First-principles data

- rhombohedral AlCrIn2O6 (R3): HSE06 (remark: doubtful) calculated maximum bandgap in the neighbourhood of the Fermi energy 3.505 eV
- tetragonal CaS5Sr4 (I4/mmm), (1 0 0) face, 4.2 Å thick film: BLYP electron affinity 1.84 eV
- tetragonal NNi2Si2Sr (I4/mmm), (1 0 0) face, 5.7 Å thick film: vdW-DF2 work function φ 3.97 eV
- hexagonal CuGa2Ti6 (P-62m), neutral Ti vacancy defect (Vac_Ti) (13-fold site), supercell of 27 atoms: HSE06 electronic DOS in a window of about ±0.4 eV centered on the Fermi energy 0.664 states/eV per atom
- WMo2VTe8 (P-6m2), Sb substituting for W, 1 in 4: B1WC (remark: doubtful: the moment doesn't fit the electron count, so bands are partly filled on this k-mesh) cell spin magnetic moment 4.476 Bohr magnetons, maximum local spin moment 1.268 Bohr magnetons
- orthorhombic Ga3Mg3Zr2 (Pmmm): HSE06 electronic DOS in a window of about ±0.4 eV centered on the Fermi energy 0.288 states/eV per atom
- Ba2Pt6BSb (R-3m), neutral Pt vacancy, 30-atom cell: r2SCAN electronic DOS in a window of about ±0.4 eV centered on the Fermi energy 0.413 states/eV per atom
- tetragonal Ag8Ni (I4/mmm): PBEsol E_form 0.08 eV/atom
- ilmenite-type O3SnZn (R-3), Re substituting for Zn (Re_Zn), 1 out of 8: LDA (remark: doubtful: it includes the strain energy of another functional's geometry) energy of substitution 3.79 eV
- tetragonal Au3Ga4La2Mg (P-4m2): HSE06 electronic DOS in a window of about ±0.4 eV centered on the Fermi energy 0.412 states/eV per atom
- hexagonal AuPSr (P63/mmc), (11-20) face, 8.6 Å thick film: PBEsol calculated minimum vertical band gap 0.455 eV
- rhombohedral AsHf2P (R3m), neutral Hf vacancy defect (Vac_Hf) (site 2 of 2), supercell of 52 atoms: r2SCAN+SOC electronic DOS in a window of about ±0.4 eV centered on the Fermi energy 0.238 states/eV per atom
- Al4P3As (Pmm2), neutral As-on-P antisite (site 1 of 2), 32-atom cell, from the pure elements: HSE06 formation energy E_f 0.23 eV
- tetragonal AgHf (P4/nmm): LDA electronic DOS in a window of about ±0.2 eV centered on the Fermi energy 0.536 states/eV per atom, mean Fermi velocity ⟨vF⟩ 4.914 10⁵ m/s
- Ge2Si3C3 (Pm): PBEsol+D3(BJ) electronic DOS in a window of about ±0.4 eV centered on the Fermi energy 0.161 states/eV per atom
- rhombohedral Hf3N8TaZr4 (R-3m), Sc substituting for Zr (Sc_Zr) (site 1 of 2), 1 out of 8: SG4 energy of substitution -0.58 eV